Formula; Space group; Case; Method; Result
SrPdCuGe2; I-4m2; -; hybrid DFT (HSE06); electronic density of states near the Fermi level (within about 0.2 eV) 0.384 states/eV per atom
orthorhombic LaZrCu(100) surface; #63; 10.1 Å thin film; DFT-PBEsol; electronic density of states near the Fermi level (within about 0.2 eV) 1.077 states/eV per atom
ordered Ta₁.₅Nb₀.₅Mn; -; (110)-cut slab, around 9 Å thick, {110} surface in the parent cubic setting, substitutional Re on the outermost Mn sites; hybrid DFT (HSE06); electronic density of states near the Fermi level (within about 0.2 eV) 0.650 states/eV per atom
CaRhSn₂; -; (001)-cut slab, thickness of about 15 Å, with substitution of the outermost Sn by Pb; DFT-PBEsol; electronic density of states near the Fermi level (within about 0.2 eV) 0.508 states/eV per atom
Ni3Ge; I4/mmm; (100) surface, 7.2 Å film; hybrid DFT (HSE06); electronic density of states near the Fermi level (within about 0.2 eV) 0.523 states/eV per atom
rhombohedral PdRhSe₃; #148; -; optB88-vdW; electronic density of states near the Fermi level (within about 0.2 eV) 0.609 states/eV per atom
AsP; P2/m; sheet, 3 layers; optB88-vdW; electronic density of states near the Fermi level (within about 0.2 eV) 0.175 states/eV per atom
rhombohedral Rh₄Co; #166; -; r²SCAN+rVV10; "electronic density of states near the Fermi level (within about 0.2 eV) 1.223 states/eV per atom; spin polarization near E_F -12.64 %; highest spin magnetic moment among all atomic sites 2.153 Bohr magnetons"
orthorhombic La₂RuFeSi₄(010) surface; #38; 6.3 Å thin film; hybrid DFT (HSE06); "electronic density of states near the Fermi level (within about 0.2 eV) 0.382 states/eV per atom; spin polarization near E_F 3.25 %; highest spin magnetic moment among all atomic sites 2.758 Bohr magnetons"
tetragonal TiNbMoAl; #99; -; DFT-PBEsol; "electronic density of states near the Fermi level (within about 0.2 eV) 0.481 states/eV per atom; mean Fermi speed 3.057 10⁵ m/s; polycrystalline shear modulus in the Voigt-Reuss-Hill approximation 75.58 GPa; Hill-averaged Young's modulus 196.5 GPa; C11 275.4 GPa; C12 115.2 GPa"
tetragonal TaPd₅Al₄(101) surface; #123; 5.8 Å thin film; hybrid DFT (HSE06); electronic density of states near the Fermi level (within about 0.2 eV) 0.440 states/eV per atom
ZrIn3; -; (100) film, about 11 Å thick, with Pb for the outermost In; DFT (r2SCAN); electronic density of states near the Fermi level (within about 0.2 eV) 0.492 states/eV per atom